## SiO2 (space group R32), under an applied pressure of 10 GPa
HSE06 hybrid DFT results
calculated E_gap: 7.41 eV
observed: SiO2 (amorphous, fused silica) at ambient pressure: band gap = 9.0 eV (298 K)

## ScHfB4 (space group Immm)
r2SCAN+SOC results
ΔE_f: -1.01 eV atom⁻¹

## La4SnSe3 (space group I4/mmm)
DFT-LDA results
density of states N(E) averaged over approximately E_F ± 0.4 eV: 0.506 states/eV per atom

## Na2YBiTe4 (space group P2/m)
DFT (PBEsol) results
direction-averaged optical dielectric constant: 10.09
n_avg (long-wavelength limit, mean over directions): 3.176